## a-SiO2 (4.1 OH/nm²), band of the symmetric C-H stretch of CH2 bonded to two C (mixed with the symmetric C-H stretch of CH3 bonded to C; one mode per cell) at the reacting site after the step O-H* + O-Si(nPr)Cl2* → (O)2Si(nPr)Cl* + HCl (earlier: Si(nPr)Cl3 binds at O-H and loses Cl as HCl), 1.5 nm² per periodic cell
GGA-PBEsol results
remark: such values missed their lab check in r2SCAN+rVV10; one small patch, and a learned potential made the glass; the product may have lower forms
harmonic wavenumber: 2953 cm-1